First-principles data

With r2SCAN+rVV10, we obtain for AgCdCl4Rb (No. 11) an electron mass (at 7° from [10−1]) of 0.49 m_e and an electron mass (across that direction) of 0.45 m_e. Calculations on Cl6MoRb (No. 8) with r2SCAN+U+rVV10 yield an electron mass (at 4° from the normal to the ab plane) of 2.1 m_e, an electron mass (along b) of 3.4 m_e and an electron mass (at 4° from a) of 3.5 m_e. With r2SCAN+rVV10, we obtain for C8H16N2S4 (No. 14) an electron mass (along [101]) of 3.2 m_e, an electron mass (along b) of 5.4 m_e and an electron mass (at 23° from a) of 7.2 m_e. Calculations on LaO9Ta3 (No. 11) with r²SCAN yield an electron mass (along b) of 0.53 m_e, an electron mass (at 18° from c) of 0.95 m_e and an electron mass (at 18° from the normal to the bc plane) of 2.2 m_e. Calculations on Na2Pb3S6Zr (No. 12) with r²SCAN yield an electron mass (at 16° from the normal to the bc plane) of 0.87 m_e, an electron mass (at 16° from c) of 1.2 m_e and an electron mass (along b) of 1.3 m_e. Calculations on Rb4ScSbCl12 (P4/mmm) with r2SCAN+rVV10 yield an electron mass (in the ab plane) of 1.4 m_e and an electron mass (along c) of 2.8 m_e. Calculations on Al2AsH3O7 (No. 12) with r²SCAN yield an electron mass (at 5° from a) of 0.51 m_e, an electron mass (along b) of 0.54 m_e and an electron mass (at 5° from the normal to the ab plane) of 0.55 m_e. Calculations on Na3Cd2UO6 (C2/m) with r2SCAN+U yield an electron mass (at 9° from a) of 0.58 m_e, an electron mass (along b) of 0.59 m_e and an electron mass (at 9° from the normal to the ab plane) of 0.72 m_e. Calculations on AgF6RhSr (No. 149) with r²SCAN yield an electron mass (in the ab plane) of 8.6 m_e and an electron mass (along c) of 7.7 m_e. Calculations on Te4TiY2 (No. 12) with r2SCAN+rVV10 yield an electron mass (at 2° from c) of 0.56 m_e, an electron mass (along b) of 1.3 m_e and an electron mass (at 2° from the normal to the bc plane) of 2.5 m_e. Calculations on Br6CsNaSn (No. 149) with r2SCAN+rVV10 yield an electron mass (in the ab plane) of 1.6 m_e and an electron mass (along c) of 1.1 m_e. With r²SCAN, we obtain for BaMg2V2O8 (I41/acd) an electron mass (in the ab plane) of 13 m_e and an electron mass (along c) of 6.2 m_e.